Computed values

FeCaB₄ (Cmmm) | DFT (r2SCAN) | d ln M/d ln V 2.36 | bulk modulus under hydrostatic loading 179 GPa